[DFT-HSE06] alpha-quartz O2Si, defect pair of Si-site Sn and O-site F, in its lowest form at each charge (remark: the supercell may bias an open shell's anisotropy; not checked against measurements): (+1/0) charge transition level above the VBM at -1.5% hydrostatic volume change = 3.739 eV, (+1/0) charge transition level above the VBM at +1.5% hydrostatic volume change = 3.574 eV, (+1/0) charge transition level above the VBM at -2% biaxial strain in the (001) plane = 3.848 eV, (+1/0) charge transition level above the VBM at +2% biaxial strain in the (001) plane = 3.414 eV, ε(+1/0) − E_VBM for the lowest-energy orientation under [100] uniaxial stress at -1% strain = 3.742 eV, ε(+1/0) − E_VBM for the lowest-energy orientation under [100] uniaxial stress at +1% strain = 3.615 eV
[DD-PBE0 on HSE06 geometries] ferroelectric orthorhombic HfO2, defect pair of Hf-site Y and Hf-site Si, charge 0, spin 1/2, about C1 symmetry, nucleus: Si with 4 O at 1.67 to 1.71 Å, part of the defect, 2.77 Å from the atom with the most spin (remark: a lower, rearranged state exists; the electron may be partly the host's own; the isotropic part lacks core polarization): Si-29 contact hyperfine constant = 2.18 MHz, ²⁹Si dipolar hyperfine coupling T (A∥ = a_iso + 2T) = -0.38 MHz
[rev-vdW-DF2] pristine Ru(0001) slab, band of the umbrella of CH3 bonded to Al (one mode per cell) at the reacting site before the step AlMe2* → AlMe* + Me* (earlier: AlMe3 monomer dissociates at its bond to Me), 1.0 nm² cell (remark: such values missed their lab check in r2SCAN+rVV10; one Me had left the Al atom beforehand, which the equation doesn't show; other bonds also changed, which the equation doesn't show): harmonic frequency = 1154 1/cm
[PBE0-D3(BJ) on r2SCAN+rVV10 geometries] hydrogenated amorphous Si network (H12Si108) in which 10% of the atoms are H, reaction Si-Si + CH3OH → Si-OCH3 + H-Si of one molecule with one Si-Si bond, at one 2.45 Å bond picked for a low transition state, with the attacked Si bonded to 1 H and 3 Si, and the leaving Si to 4 Si at angles of 109°, 119° and 122° to the bond (remark: barely checked against measurements; a learned potential made the glass; probably about 0.2 eV too low, to judge by coupled cluster on molecules): transition-state energy above the molecule's lowest state beside the bond = 1.02 eV
[DFT-r2SCAN] unbroken Si-O bond near the interface between amorphous SiO2 and β-Ga2O3(-201), 1.7 Å into the amorphous SiO2 from interface 1, total charge 0, reaction: Si-O + H2O → Si-OH + H-O (remark: one path at one site in one model; the bonds that change differ from those named; not checked against measurements): energy of the reaction-path starting point relative to the neutral site and H2O at infinite separation = 0.57 eV, transition-state energy relative to the isolated neutral site and gas-phase H2O = 0.64 eV, energy change from the isolated neutral site and gaseous H2O to the final state = -0.47 eV
[LAK ΔSCF on r2SCAN geometries] amorphous Ga-Zn oxide (Ga:Zn = 1:2), O atom (neighbours Zn at 1.82 Å (which has 3 O), Zn at 1.93 Å (4 O), Zn at 1.95 Å (5 O); 3.61 Å from the defect) at an O vacancy (charge +2; the missing O was bonded to 2 Ga and 2 Zn; nearest metals Zn at 2.1 Å, Ga at 2.5 Å, Ga at 2.6 Å, Ga at 2.6 Å and Zn at 2.7 Å) (remark: not checked against measurements; a learned potential made the glass; without the cell's charged background, about 0.2 eV higher per unit of positive charge): O 1s core-level shift (CLS) from the mean O binding energy in the pristine film = -0.95 eV
[r2SCAN on r2SCAN+rVV10 geometries] bare (0001)-oriented β-Si3N4 surface, N atom (in C6H17N2Si; bonded to 2 C and Si, and to Si of the surface; N-C 1.49 to 1.50 Å, N-Si 2.14 Å, N-surface Si 1.80 Å) of reacted SiMe2(NMe2)2 (split into C6H17N2Si (on N and Si) and H (on N)), coverage 0.67 per nm² (remark: the surface is metastable, as it has a lower form; other products may be lower): Q_Bader of N (ground state) = -1.58 e, net Bader charge of the core-ionized nitrogen atom, core-hole charge included = -1.36 e, screening electrons gained by the adsorbate with the core hole (Bader count, which overstates charge transfer) = 0.23
[rev-vdW-DF2] bare Ta(110), ordered monolayer of the alkyne C6H10 (R-C≡CH → RCC* + ½ H2, R = butyl), 3.72 molecules per nm², 2 per cell (remark: this kind of calculation missed its lab check; such changes were mostly too negative): change in work function after coating (Δφ) = -0.91 eV
[DFT-r2SCAN] niobium-doped cubic SrTiO3 (space group Pm-3m), 3.7% Ti-site substitution, 6.2×10²⁰ cm⁻³, periodic array of neutral dopants, at the undoped r2SCAN lattice, site symmetry m-3m (remark: not checked against measurements; forms that distort the whole host were lower): mean nearest-neighbour distance of niobium = 1.963 Å, shift of Nb away from its nominal lattice site = 0.00 Å, mean NN distance dNN of the replaced atom (undoped host) = 1.953 Å
[LAK on r2SCAN geometries] amorphous oxide with a metal composition of In:Ga:Zn = 1:3:6, O atom (bonded to 2 Ga and 1 Zn; 2.92 Å from the defect) at an O vacancy (charge 0; the missing O was bonded to 1 Ga and 3 Zn; nearest metals Zn at 1.5 Å, Ga at 2.2 Å, Zn at 2.4 Å, Zn at 2.6 Å and Ga at 3.1 Å) (remark: such values missed their lab check; a learned potential made the glass; it may ionize in a larger cell): oxygen-17 quadrupolar coupling C_Q = 3.74 MHz
[r2SCAN+rVV10//rev-vdW-DF2] 1,5-cyclooctadiene (cod) adlayer on Ir(100), 1.19 nm² cell, cod: 1,5-cyclooctadiene (remark: not checked against measurements; a forced packing, past saturation): coverage-averaged adsorption energy at 4.2/nm², per adsorbate, negative when stable = -1.17 eV
[r2SCAN on HSE06 geometries] β-Ga2O3 (space group C2/m), In on Ga's site next to a vacancy of Ga, charge -1, spin 1, on the Ga site with 4 O at a mean 1.84 Å and the Ga site with 6 O at a mean 2.00 Å, about Cs symmetry, nucleus: Ga with 6 O at 1.91 to 2.09 Å, 1.98 Å from the atom with the most spin, mean of 2 alike: ⁶⁹Ga quadrupolar coupling constant CQ = 11.5 MHz, Voronoi spin population of the atom = -0.007 electrons
[r2SCAN-D4/SMD//B3LYP-D4] cleavage of the Ti–O bond by aqueous OH⁻ in the Ti(OH)3-OTi(OH)3 cluster model of TiO2, no further explicit waters, etchant at 1 mol/L, hydrolysis (remark: this method missed its lab check; includes the metal's uptake of water; the metal may hold too few waters; with so few waters the separated reactants lie too high, so the etchant seems too reactive; forms with a further bridge, which can be much lower, were left out): G_rel of the reactant complex (RC) at 25 °C, with the infinitely separated reactants set to zero = -97.9 kJ/mol, Gibbs energy of activation Δ‡G from separated reactants (titanium–oxygen bond cleavage, T = 25 °C) = -62.4 kJ/mol, Gibbs energy ΔG of the post-reactive complex relative to the reactants at infinite separation (25 °C) = -74.7 kJ/mol
[DD-r2SCAN + one-dimensional multiphonon theory with HSE06 coupling] GaInO4Zn (space group #10), defect pair of the In vacancy and Ga-site Si, with its cations ordered, on the In site with 6 O neighbours at a mean 2.19 Å, net spin 2 μB at charge +2 and 1 μB at charge +1 (remark: the same atoms are lower as another defect; such values missed their lab check badly, and real capture can be far faster): direct non-radiative multiphonon capture cross-section for holes at 300 K, defect initially in charge state +1 = 2.1e-18 cm²
[DFT-HSE06] bixbyite In2O3 (space group #206), defect pair of In-site Zn and In-site Zn, charge -1, spin 1/2, on the In site with 6 O at a mean 2.18 Å and the In site with 6 O at a mean 2.19 Å, about C1 symmetry, nucleus: In with 6 O at 2.14 to 2.25 Å, 2.25 Å from the atom with the most spin (remark: this charge is never the stable one; the isotropic part lacks core polarization): ¹¹⁵In isotropic hyperfine constant = -187 MHz, b(¹¹⁵In) (A∥ = a + 2b) = -3.83 MHz
[r2SCAN+rVV10//rev-vdW-DF2] Hf(NH2)F adsorbed on the Hf/N termination of HfN(100) (remark: the same calculation in rev-vdW-DF2 missed its lab check): energy of formation from Hf(s), HF(g), NH3(g) and H2(g) = -3.67 eV
[r2SCAN ΔSCF on r2SCAN+rVV10 geometries] pristine copper (100) substrate, C atom (in C2H6Al; bonded to 3 H and Al, and to Cu of the surface) of the adsorbed product of the step AlMe3 → AlMe2* + Me*, coverage 0.99 per nm² (remark: not checked against measurements; the product may have lower forms): ΔBE(C 1s) vs. C bonded to 3 H and Al in AlMe3(g) (adsorbate-free surface work function added) = -1.52 eV, initial-state part of the C 1s shift (relative to C bonded to 3 H and Al in gaseous AlMe3, after adding the adsorbate-free surface's work function) = 1.29 eV, final-state (screening) part of the C 1s shift (relative to C bonded to 3 H and Al in gaseous AlMe3, after adding the adsorbate-free surface's work function) = -2.81 eV
[DFT-HSE06] F substituting for S in an isolated 2H-WS2 monolayer biaxially stretched by 2% (remark: a lower bound, as the guest's own compounds aren't counted; not checked against measurements): E_form of the neutral defect, W-rich, F reference: F2 gas = -1.21 eV, E_form of the neutral defect, S-rich, F reference: F2 gas = 0.14 eV
[rev-vdW-DF2 with spin-orbit coupling] monolayer HfSSe on monolayer SnS2, S-Hf-Se from the bottom, in AbC AbC stacking, sites lettered from the bottom, anions in capitals, strained to a common lattice (remark: not checked against measurements): valence band maximum at the Γ point with respect to the top-surface vacuum level = -5.780 eV, layer 1 contribution to the VBM (layers counted from the bottom) = 0.00 %, layer 2 contribution to the VBM (layers counted from the bottom) = 100 %, EC(M) − E_vac,top = -5.439 eV, fraction of the CBM state localized on layer 1 from the bottom = 65 %, fraction of the CBM state localized on layer 2 from the bottom = 35 %
[PBEsol on HSE06 geometries] zircon (O4SiZr), defect pair of O-site N and O-site F, charge +1, spin 1/2, about Cs symmetry, nucleus: O with 1 Si at 1.63 Å and 2 Zr at 2.12 to 2.33 Å, 2.99 Å from the atom with the most spin, mean of 2 alike: ¹⁷O isotropic hyperfine coupling constant = -3.03 MHz, ¹⁷O dipolar hyperfine coupling T (A∥ = a_iso + 2T) = -2.78 MHz, e²qQ/h for ¹⁷O = -2.59 MHz, Voronoi spin population of the atom = 0.017 electrons
[r2SCAN with HSE06 band edges] CaF2 (space group #225), Ca-site Ga (remark: this method missed its lab check): maximum stable charge state, q_max = 1 e
[r2SCAN ΔSCF on r2SCAN+rVV10 geometries] (-111)-oriented monoclinic ZrO2 after surface hydroxylation (4.5 × 10¹⁴ OH/cm² in bridging sites), N atom (bonded to 3 C, and to Zr of the surface) of intact adsorbed NEt3, coverage 0.75 per nm² (remark: its lab check passed, but had no case like this): binding energy Eb of the nitrogen 1s level with respect to the vacuum level of the surface without adsorbates (calibrated to one measured line) = 404.00 eV
[r2SCAN ΔSCF] amorphous In-Ga-Zn oxide (In:Ga:Zn = 2:1:2), O atom (neighbours Ga at 1.89 Å (which has 4 O), Ga at 1.90 Å (5 O), In at 2.33 Å (6 O), In at 2.48 Å (6 O)), defect-free, quenched sample 7 (remark: not checked against measurements; a learned potential made the glass): O 1s core-level shift (CLS) from the mean O binding energy in the pristine film = 0.78 eV
[ωB97X-D3(BJ)] gas-phase oxidative addition TaHCp2 + NH3 → TaH2(NH2)Cp2: q_Hirshfeld(Ta) in the product = 0.39 e
[r2SCAN+rVV10//rev-vdW-DF2] dissociation of adsorbed AlCl3 into adsorbed AlCl2 and Cl on Al/Ir-terminated IrAl(110) with 3.9 preadsorbed Al atoms per nm², 1.02 nm² cell (remark: the same calculation in rev-vdW-DF2 missed its lab check on clean surfaces' barriers; the clean surface's value is doubtful): ETS(covered) − ETS(clean), both relative to the gas phase = 0.54 eV
[RPBE] Ar at the Cu(111)/β-Si3N4(0001) coincidence interface, one solute atom per 0.50 nm², matched at 9:1 surface cells, rotated by 0°, Si3N4 strained by -0.3% and -0.3% (remark: the same calculation in r2SCAN missed its lab check; an idealized interface, with no sites tried inside the Si3N4; the conductor would break within itself first; the fracture surfaces are metastable; includes a transfer of charge that parted faces wouldn't have): Rice-Wang change in cleavage work per impurity atom (negative when embrittling), impurity left on the Si3N4 side of the cleaved interface = -3.63 eV
[LAK with a full core hole on r2SCAN geometries] amorphous oxide with a metal composition of In:Ga:Zn = 4:1:1, O atom (of a hydroxyl; neighbours In at 2.16 Å (which has 6 O), In at 2.23 Å (5 O), In at 2.51 Å (6 O); H at 0.988 Å; 0.99 Å from the defect) at interstitial H (charge +1; as a hydroxyl; nearest metals Ga at 2.6 Å, In at 2.6 Å, In at 2.8 Å, In at 3.0 Å and In at 3.3 Å), 1 eV broadening, energy scale calibrated to ZnO's measured peak (remark: not checked against measurements; a learned potential made the glass; the structure isn't a minimum in HSE06; includes a lasting rearrangement of the glass): O K-edge XANES peak height (absolute cross section, peak 1 of 3) = 0.86 Mb, σ_peak (O K-edge, 2nd of 3 peaks) = 1.27 Mb, O K-edge XANES intensity at the top of peak 3 of 3 (as a cross section) = 0.36 Mb
[LC-ωPBE-D3(BJ)/SMD//B3LYP-D4] the aqueous cleavage of the Si-N bond of Si(OH)3-NHSiH3 (a cluster model of silicon nitride) by OH⁻, no further explicit waters, etchant at 1 mol/L, associative path (remark: this method missed its lab check; the change with temperature is unreliable; with so few waters the barrier may be far off; ωB97M-V's Si-N barriers are far below those from measured etch rates): base-10 logarithm of the per-bond Eyring rate in s⁻¹ at 80 °C and an etchant concentration of 1 mol L⁻¹ = 1.0
[LAK on r2SCAN geometries] amorphous oxide with a metal composition of In:Ga:Zn = 1:3:2, O atom (bonded to 1 In, 1 Ga and 2 Zn; 2.77 Å from the defect) at an O vacancy holding one H (charge +1; as H on metal; the missing O was bonded to 3 Ga; nearest metals Ga at 1.8 Å, Ga at 1.8 Å, Ga at 3.3 Å, Ga at 3.4 Å and Ga at 3.4 Å) (remark: such values missed their lab check; a learned potential made the glass; the sign means little, as η is near 1): oxygen-17 quadrupolar coupling C_Q = -2.09 MHz
[r2SCAN+rVV10] amorphous La2O3, reaction La-O + HBr → La-Br + H-O of one molecule with one La-O bond, at one 2.53 Å bond picked for a low transition state, with the attacked La bonded to 6 O, and the leaving O to 4 La at angles of 98°, 106° and 139° to the bond (remark: this method missed its lab check on reaction energies; a learned potential made the glass; other bonds change too; the search is unsure in glasses with a metal; the molecule falls apart with no barrier; the attacked bond doesn't fully break; includes a lasting rearrangement of the glass): reaction energy relative to the gas-phase molecule and the pristine glass (negative = exothermic) = -2.67 eV
[ωB97M-V/C-PCM//B3LYP-D4 with no outer waters] conversion of [VO(H2O)5]²⁺ to dissolved [VO(C4H4O6)(H2O)3] in water with uptake of one C4H4O6²⁻ and loss of 2 H2O, ligand, in any protonation state: L-tartrate (remark: the same calculation in ωB97M-V/SMD missed its lab check): base-10 logarithm of the binding constant K at 25 °C = 25.2
[transition-state theory on r2SCAN+rVV10] bare cubic TaN(100), distorted, reaction MoO2Cl2 → MoO2Cl* + Cl* (dissociative adsorption), 1.54 nm² cell (remark: this method missed its lab check on barriers; its electronic state is in doubt; other bonds change too; the ideal slab's distortion is peculiar to this cell; the saddle may be that of another motion): base-10 logarithm of the rate constant (s⁻¹) at 100 °C, with the adsorbed state as the initial state = -1.4, base-10 logarithm of the rate constant (s⁻¹) at 200 °C, with the adsorbed state as the initial state = 1.5, base-10 logarithm of the rate constant (s⁻¹) at 300 °C, with the adsorbed state as the initial state = 3.5, base-10 logarithm of the rate constant (s⁻¹) at 400 °C, with the adsorbed state as the initial state = 4.8